Q: What does DD-PBE0 on HSE06 geometries give for Al on Sn's site next to Ga on Sn's site in rutile SnO2 (space group P42/mnm) (charge -1, spin 1/2, about Cs symmetry, nucleus: Sn with 6 O at 2.04 to 2.19 Å, 2.19 Å from the atom with the most spin) (remark: the isotropic part lacks core polarization)?
A: The isotropic component of the tin-119 hyperfine tensor is 145 MHz and the ¹¹⁹Sn dipolar hyperfine coupling T (A∥ = a_iso + 2T) is 7.75 MHz.